Compound; Space group; Case; Functional; Calculated minimum direct band gap [eV]
F1 Ge1 H6 P1; -; freestanding sheet; HSE06@PBE; 5.994
Mo1 S4 Se4 W3; P3m1; (0001)-plane biaxial strain: -3%; GLLB-SC; 1.743
Ge1 O4 Sn1; F-43m; -; r2SCAN; 2.843
Al1 As2 Ga1; P3m1; -; r2SCAN; 1.212